nitrogen-doped TiO₂ (anatase) with oxygen vacancies (O sites per 16 f.u.: 2 substituted, 1 empty), lowest in energy of the configurations tested, no applied stress, space group Pm by DD-PBE0 on r2SCAN+rVV10 geometries (remark: not checked against measurements) -> calculated Eg 3.10 eV
perovskite BaZrO3 with 1 Ca for Ba in 8 formula units, stress-free, space group Pm by r2SCAN+rVV10 (remark: not checked against measurements) -> calculated Eg 3.81 eV
perovskite CaHfO3, (001) film at +2% biaxial strain, space group P21/m by LDA (remark: not checked against measurements) -> calculated Eg 4.35 eV
parallel bilayer of HfS2 on H-MoTe2 in AbA BcA stacking, registry given bottom first, anions in caps, strained to a shared lattice constant a by HSE06 on r2SCAN+rVV10 geometries (remark: not checked against measurements) -> calculated Eg 0.30 eV
monoclinic (P21/c) Hf0.5Zr0.5O2 with Al on 9.38% of the cation sites and P on 9.38% of the cation sites, stress-free, one quasi-random Hf13Zr13Al3P3O64 cell by HSE06 (remark: not checked against measurements) -> calculated Eg (counting any defect levels) 5.19 eV
monoclinic (P21/c) ZrO2 with Cd on 6.25% of the cation sites and compensating vacancies on 3.12% of the O sites, stress-free, one quasi-random Zr30Cd2O62 cell by GGA-PBEsol (remark: not checked against measurements) -> calculated Eg (counting any defect levels) 3.21 eV
tetragonal (P42/nmc) ZrO2 with Ce on 6.25% of the cation sites, clamped to the polar phase's (001) plane at +1% biaxial strain, in its own lowest orientation, one quasi-random Zr30Ce2O64 cell by GGA-PBEsol (remark: not checked against measurements) -> calculated Eg (counting any defect levels) 2.38 eV
rocksalt MgO/BeO (001) superlattice, 2 and 1 cation planes in turn, stress-free, space group Cc by HSE06 on r2SCAN+rVV10 geometries (remark: not checked against measurements; the rock-salt cell is probably only metastable; functionals give different forms of the rock-salt cell; functionals give different space groups) -> calculated Eg 6.39 eV
polar o-HfO₂ with 6.25% of the cations replaced by Ce, (111)-oriented film at 0% epitaxial strain, biaxial, one Hf₃₀Ce₂O₆₄ special quasirandom structure, uniform switching in which polar layers become spacers and vice versa by HSE06 on r2SCAN+rVV10 geometries (remark: another path to the same state is lower) -> calculated Eg (at the transition state) 4.18 eV
wurtzite AlN containing 27.1 at.% scandium relative to total cations, (0001) growth plane, +1% biaxial strain, disorder represented by a single quasi-random Al₃₅Sc₁₃N₄₈ supercell by HSE06 on r2SCAN+rVV10 geometries (remark: this method missed its lab check) -> calculated Eg (counting any defect levels) 4.57 eV
ZrO₂ (polar orthorhombic Pca2₁) doped with Gd on 6.25% of the cation sublattice and charge-balanced by vacancies on 1.56% of O sites, (111) growth plane, 0% biaxial strain, disorder represented by a single quasi-random Zr₃₀Gd₂O₆₃ supercell by r²SCAN (remark: not checked against measurements; 4f levels left out) -> calculated Eg (counting any defect levels) 3.99 eV
wurtzite GaN containing 8.33 at.% boron relative to total cations, (0001) growth plane, +2% biaxial strain, disorder represented by a single quasi-random Ga₄₄B₄N₄₈ supercell by HSE06 on r2SCAN+rVV10 geometries (remark: this method missed its lab check) -> calculated Eg (counting any defect levels) 3.25 eV
wz-AlN:Ca,Zr with 4.17% Ca and 4.17% Zr as percentages of all cation sites, unstressed, disorder represented by a single Al₄₄Ca₂Zr₂N₄₈ quasirandom cell by LDA (remark: the same calculation in HSE06 missed its lab check) -> calculated Eg (counting any defect levels) 3.33 eV
rock salt Al0.75Sc0.25N with Ga on 8.33% of the cation sites, stress-free, one quasi-random Al32Sc12Ga4N48 cell by HSE06 on r2SCAN+rVV10 geometries (remark: this method missed its lab check) -> calculated Eg (counting any defect levels) 3.08 eV
titanium-doped ZrO₂, antipolar orthorhombic phase (Pbca), dopant concentration 6.25% of cation sites, in-plane cell vectors of the polar phase's (001) plane scaled by -2% biaxial strain, own orientation of lowest energy, one special quasi-random Zr₃₀Ti₂O₆₄ cell by HSE06 on r2SCAN+rVV10 geometries (remark: not checked against measurements) -> calculated Eg (counting any defect levels) 4.63 eV
180° polarization domain wall on (213̄0) in wurtzite-structure SiC, IDB* wall with one kink per 2.5 unit cells, moving by kink propagation, -2% biaxial strain in the basal plane by HSE06 on r2SCAN+rVV10 geometries (remark: not checked against measurements; small changes of the gap are unreliable) -> calculated Eg (of a single domain, on the supercell's k-mesh) 2.96 eV, calculated Eg (with the walls, on the supercell's k-mesh) 3.10 eV, VBM position relative to the single-domain VBM -0.03 eV, conduction band offset relative to a single domain 0.10 eV
HfO₂ + 6.25 at.% Er (cation basis), orthorhombic Pbca, antipolar, with 1.56% of O sites empty to balance the dopant charge, unstressed, disorder represented by a single Hf₃₀Er₂O₆₃ quasirandom cell by HSE06 on r2SCAN+rVV10 geometries (remark: not checked against measurements; 4f levels left out) -> calculated Eg (counting any defect levels) 5.46 eV
Ge-substituted Hf₀.₅Zr₀.₅O₂ in the antipolar orthorhombic Pbca structure (6.25% of cation sites) with uncompensated vacancies on 1.56% of the O sublattice, unstressed, disorder represented by a single Hf₁₅Zr₁₅Ge₂O₆₃ quasirandom cell by GGA-PBEsol (remark: not checked against measurements) -> calculated Eg (counting any defect levels) 2.68 eV
tetragonal (P42/nmc) ZrO2 with In on 6.25% of the cation sites and compensating vacancies on 1.56% of the O sites, clamped to the polar phase's (001) plane at -2% biaxial strain, in its own lowest orientation, one quasi-random Zr30In2O63 cell by GGA-PBEsol (remark: not checked against measurements) -> calculated Eg (counting any defect levels) 3.60 eV
wurtzite AlN with Hf on 6.25% of the cation sites and compensating vacancies on 2.08% of the cation sites, (0001) film at -2% biaxial strain, one quasi-random Al44Hf3N48 cell by HSE06 on r2SCAN+rVV10 geometries (remark: this method missed its lab check) -> calculated Eg (counting any defect levels) 3.96 eV
calcium and vanadium co-doped AlN, rocksalt phase, at 4.17% and 2.08% of the cation sites, respectively, unstressed, disorder represented by a single Al₄₅Ca₂VN₄₈ quasirandom cell by r²SCAN (remark: the same calculation in HSE06 missed its lab check) -> calculated Eg (counting any defect levels) 0.82 eV
wurtzite Al₀.₇₅Sc₀.₂₅N containing 8.33 at.% boron relative to total cations, (0001) growth plane, 0% biaxial strain, disorder represented by a single quasi-random Al₃₂Sc₁₂B₄N₄₈ supercell by r²SCAN (remark: the same calculation in HSE06 missed its lab check) -> calculated Eg (counting any defect levels) 2.57 eV
anatase TiO₂ co-doped with 1 Sc and 1 Sb on Ti sites per 8 formula units, minimum-energy configuration among those examined, no residual stress, sp. gr. Cm by HSE06 on r2SCAN+rVV10 geometries (remark: not checked against measurements) -> calculated Eg 3.82 eV
wurtzite AlN containing 33.3 at.% neodymium relative to total cations, unstressed, disorder represented by a single Al₃₂Nd₁₆N₄₈ quasirandom cell by HSE06 on r2SCAN+rVV10 geometries (remark: this method missed its lab check; 4f levels left out) -> calculated Eg (counting any defect levels) 3.26 eV